First-principles data

Pt5PdZn2 (Pbam), Hg substituting for Zn, 1 in 8; PBEsol; substitution energy 1.4 eV
Ni$_{6}$ZnAl$_{8}$ (R-3), cadmium-for-aluminum substitution (CdAl) (11-fold site), site fraction 1/16; optB86b-vdW (remark: doubtful: it includes the strain energy of another functional's geometry); substitution energy 1.4 eV
BeCdGe$_{2}$P$_{4}$ (I-4), mercury-for-cadmium substitution (HgCd), site fraction 1/5; MACE-MPA-0 (machine-learned potential); substitution energy 0.4 eV
Mg$_{3}$Sc$_{12}$Zr (P4/mmm), lanthanum-for-scandium substitution (LaSc) (site 2 of 5), site fraction 1/24; SevenNet-0 (machine-learned potential); substitution energy 0.6 eV
Ti$_{4}$Al$_{3}$ (Cmmm), silicon-for-aluminum substitution (SiAl), site fraction 1/12; HSE06; substitution energy -0.6 eV
LuCuAs$_{2}$ (P4/nmm), gold-for-copper substitution (AuCu), site fraction 1/8; r2SCAN+rVV10 (remark: doubtful: it includes the strain energy of another functional's geometry); substitution energy 0.6 eV
Mg3N2 (Ia-3), Pd substituting for Mg, 1 in 24; r2SCAN; substitution energy 4.0 eV
La$_{3}$Ir$_{2}$ (R-3), yttrium-for-lanthanum substitution (YLa) (14-fold site), site fraction 1/18; HSE06 (remark: doubtful: it includes the strain energy of another functional's geometry); substitution energy -0.4 eV
germanium (Ge) (P4$_{3}$2$_{1}$2), substitutional bromine dopant (BrGe) (site 1 of 2), site fraction 1/48; BEEF-vdW (remark: doubtful: it includes the strain energy of another functional's geometry); substitution energy 0.7 eV
La$_{2}$BiO$_{2}$ (I4/mmm), vanadium-for-lanthanum substitution, site fraction 1/10; HSE06; substitution energy 3.4 eV
CaRu4Sn6 (I-42m), Bi substituting for Sn (site 1 of 2), 1 in 18; rVV10 (remark: doubtful: it includes the strain energy of another functional's geometry); substitution energy 0.4 eV
Sr$_{2}$As (I4/mmm), bismuth-for-arsenic substitution (BiAs), site fraction 1/10; HSE06 (remark: doubtful: it includes the strain energy of another functional's geometry); substitution energy 0.4 eV